First-principles data

- Cd2SbI in I-42d, No. 122: r2SCAN+rVV10 density 5.30 g/cm³, energy above competing phases 48 meV/atom, cohesive energy 1.99 eV/atom
- KAsP2O7 in P-1, No. 2, non-spin-polarized: DFT (r2SCAN) density 2.76 g/cm³, cohesive energy 4.88 eV/atom
- CdAsP in I212121: DFT (r2SCAN) density 5.06 g/cm³, energy above competing phases 30 meV/atom, cohesive energy 2.59 eV/atom
- HfZrN2 in P63/mmc, no spin: DFT (r2SCAN) density 10.40 g/cm³, cohesive energy 7.38 eV/atom, states at Fermi level 0.061 per eV per atom
- lithium copper zinc germanide Li3CuZn2Ge2 in P-4m2, No. 115: DFT (r2SCAN) density 5.37 g/cm³, energy above competing phases 95 meV/atom, cohesive energy 2.63 eV/atom, states at Fermi level 0.09 per eV per atom
- Sc3Ni2Os4 in C2/m: DFT (r2SCAN) density 12.04 g/cm³, energy above competing phases 5 meV/atom, cohesive energy 6.43 eV/atom, states at Fermi level 0.59 per eV per atom
- GaHfNbO6 in I-4: DFT (r2SCAN) density 7.05 g/cm³, energy above competing phases 53 meV/atom, cohesive energy 6.56 eV/atom
- aluminum germanide Al4Ge in R-3m, No. 166: DFT (r2SCAN) density 3.65 g/cm³, energy above competing phases 126 meV/atom, cohesive energy 3.52 eV/atom, states at Fermi level 0.37 per eV per atom
- calcium zinc tin phosphide CaZnSnP2 in P63mc, No. 186: r2SCAN+rVV10 density 4.21 g/cm³, energy above competing phases 37 meV/atom, cohesive energy 3.58 eV/atom
- In2Cu2Se3S in C2, No. 5: DFT (r2SCAN) density 5.49 g/cm³, energy above competing phases 2 meV/atom, cohesive energy 3.47 eV/atom
- cobalt aluminum germanide Co2Al2Ge in P-4c2, No. 116: r2SCAN+rVV10 density 6.28 g/cm³, cohesive energy 4.48 eV/atom, states at Fermi level 0.282 per eV per atom
- potassium molybdenum telluride KMo3Te3 in P63/m, No. 176: DFT (r2SCAN) density 6.15 g/cm³, energy above competing phases -68 meV/atom, cohesive energy 4.10 eV/atom, states at Fermi level 0.12 per eV per atom
- aluminum oxide Al2O in Fm-3m, No. 225: DFT (r2SCAN) density 2.55 g/cm³, energy above competing phases 2119 meV/atom, cohesive energy 3.06 eV/atom, states at Fermi level 0.51 per eV per atom
- LiAlW2Si3N8 in P63/mmc: DFT (r2SCAN) density 6.32 g/cm³, energy above competing phases 13 meV/atom, cohesive energy 6.05 eV/atom
- yttrium indium carbide Y3InC2 in Cmcm, No. 63: DFT (r2SCAN) density 5.13 g/cm³, energy above competing phases 105 meV/atom, cohesive energy 5.50 eV/atom, states at Fermi level 0.46 per eV per atom
- ordered Zr0.5Ti0.5O2 in C2/c, No. 15: r2SCAN+rVV10 density 5.33 g/cm³, energy above competing phases -11 meV/atom, cohesive energy 7.32 eV/atom [experiment: Zr0.5Ti0.5O2 (orthorhombic, Pbcn): density = 5.15 g/cm³ (theoretical density from unit cell)]
- Lu2UO6 in C2/c: DFT (r2SCAN) density 10.32 g/cm³, energy above competing phases 31 meV/atom, cohesive energy 7.13 eV/atom
- HfBi2O4S in P21/c, No. 14: r2SCAN+rVV10 density 9.47 g/cm³, energy above competing phases 29 meV/atom, cohesive energy 5.40 eV/atom
- rubidium lithium erbium chloride RbLi2ErCl6 in P312, No. 149: r2SCAN+rVV10 density 2.83 g/cm³, energy above competing phases 31 meV/atom
- InGe3Te in P63mc, No. 186: r2SCAN+rVV10 density 5.56 g/cm³, energy above competing phases 33 meV/atom, cohesive energy 3.61 eV/atom
- KCaCrO4F in P21/c: DFT (r2SCAN) density 2.79 g/cm³, energy above competing phases 31 meV/atom, cohesive energy 4.99 eV/atom
- bismuth niobium oxide BiNbO4 in P2/c, No. 13: DFT (r2SCAN) density 7.66 g/cm³, energy above competing phases 17 meV/atom, cohesive energy 5.63 eV/atom [experiment: BiNbO4 (phase not stated): density = 7.297 g/cm³ (from XRD lattice parameters)]
- MoHS in Pm, No. 6: DFT (r2SCAN) density 4.65 g/cm³, cohesive energy 3.86 eV/atom, states at Fermi level 0.357 per eV per atom
- beryllium aluminum niobium oxide Be2AlNbO6 in R-3, No. 148: DFT (r2SCAN) density 4.35 g/cm³, energy above competing phases 136 meV/atom, cohesive energy 6.38 eV/atom